Crystal & Space group & measured & Method & Refractive index & Birefringence \\
\hline
Ba3Ir2O9 & P-3m1 & - & HSE06, on the structure from r2SCAN, of the electrons alone, at long wavelengths & 2.325 & 0.113 \\
ZnSiN2 & Pmc21 & ZnSiN2 (Pna21): refractive index = 2.205 (film, at 676.4 nm, along c, TE max guided mode, assumed to be n_z) & HSE06, of the electrons alone, at long wavelengths & 2.150 & 0.045 \\
Gd2MgHfO6 & P21/c & - & HSE06, on the structure from r2SCAN, of the electrons alone, at long wavelengths & 1.996 & 0.051 \\
RbNaTlGaF6 & F-43m & - & r2SCAN, of the electrons alone, at long wavelengths & 1.577 & 0.000 \\
Bi3Mn2SbSeS7 & Cm & - & PBEsol+U, on the structure from r2SCAN+rVV10, of the electrons alone, at long wavelengths & 3.502 & 0.410 \\
cobalt aluminate (CoAl2O4) & Fd-3m & refractive index = 1.74 (spinel, at 589 nm) & HSE06, on the structure from r2SCAN+U+rVV10, of the electrons alone, at long wavelengths & 1.815 & 0.000 \\
calcite-type gallium borate & - & - & HSE06, of the electrons alone, at long wavelengths & 1.832 & 0.088 \\
In2Te2Se & Cc & - & r2SCAN, of the electrons alone, at long wavelengths & 2.843 & 0.085 \\
SrIr2O6 & P-31m & - & HSE06, on the structure from r2SCAN, of the electrons alone, at long wavelengths & 3.028 & 1.544 \\
AlGa4N5 & P-4m2 & - & r2SCAN, of the electrons alone, at long wavelengths & 2.278 & 0.004 \\
Ca3WO6 & R3 & - & r2SCAN+U, of the electrons alone, at long wavelengths & 1.960 & 0.024 \\
argutite (germanium dioxide) & - & refractive index = 2.016 (crystalline, 6-coordinated Ge, at 589 nm, mean over crystal directions if anisotropic); GeO2 (hexagonal, P3121): size of the birefringence = 0.04 & r2SCAN, of the electrons alone, at long wavelengths & 2.008 & 0.082 \\